Calculated properties

At the optB88-vdW//r2SCAN+rVV10 level, the reaction butanal → butanal* (bound by its C and its O) on hydroxylated m-ZrO2(-111) with 4.5 × 10¹⁴ bridging OH/cm² (1.33 nm² surface unit cell) (remark: r2SCAN+rVV10 missed its lab check on barriers; includes a rearrangement of the surface) shows an Ea from the adsorbed state of 0.11 eV.